{"compound": "PbZn4S2Te3", "space_group": "Cm, no. 8", "method": "r2SCAN", "ΔHf [eV/atom]": -0.6}
{"compound": "C16H4F6P2Se2", "space_group": "P-1, no. 2", "system": "at 1.5 GPa", "method": "optB88-vdW", "hole eff. mass (directional harmonic avg.) [m_0]": 2.053}